Calculated properties

DFT (PBE) gives intermetallic NbW2Mo [Cmm2, #35] an electronic density of states near the Fermi level (within about 0.2 eV) of 0.419 states/eV per atom and an average Fermi velocity of 7.242 10⁵ m/s. DFT (PBEsol) predicts that intermetallic RuCuAl4 [P4/nmm, #129] (+2% biaxial strain in the (001) plane) has a computed E_gap of 0.00 eV. PBE+U predicts that Ba2Co2CrF12 (barium cobalt chromium fluoride) [P-1, #2] has a cell volume per atom of 14.1 Å³ per atom. r2SCAN+D3(BJ)-ATM gives ZrTi3O8 (zirconium titanium oxide) [Cm, #8] (+0.8% biaxial strain in the (100) plane) (remark: doubtful) a conduction-band effective mass of 2.28 mₑ.